Simulation summary

At the evGW0@r2SCAN level, Nb2Ru3Sn2 [R3m] shows a theoretical smallest direct gap of 0.967 eV.
According to DFT-LDA, Al5PSb4 [I-4] (-2.4% (001) biaxial strain) has a theoretical smallest direct gap of 1.288 eV.
As measured, InP (F-43m) has a band gap of 1.3 eV (300 K). According to r²SCAN, InP has a theoretical smallest direct gap of 1.028 eV.
At the DFT-LDA level, VF5 [P4/n] shows a theoretical smallest direct gap of 3.444 eV.
At the GGA-PBEsol level, B2AsSb [P-4m2] shows a theoretical smallest direct gap of 0.809 eV.
According to GGA-PBEsol, GaAl2P3 [P3m1] (at 1 GPa) has a theoretical smallest direct gap of 2.079 eV.
According to HSE, Ca4P2ClBr [P2/m] has a theoretical smallest direct gap of 2.330 eV.
According to revPBE0, In4As3Bi [P-43m] has a theoretical smallest direct gap of 0.447 eV.
According to PBE0, Ge2SiN4 [Imma] (-2.25% (001) biaxial strain) has a theoretical smallest direct gap of 4.534 eV.
According to r²SCAN, Al6PAs2Sb3 [P3m1] (-1.5% (0001) biaxial strain) has a theoretical smallest direct gap of 0.807 eV.
In the lab, unstrained AlAs (F-43m) shows a smallest direct gap of 3.02 eV (300 K). According to GW (G₀W₀@HSE06), AlAs (+1.5% (110) biaxial strain) has a theoretical smallest direct gap of 3.030 eV.
According to PBE0, Sr2AgAs [Fm-3m] has a theoretical smallest direct gap of 1.019 eV.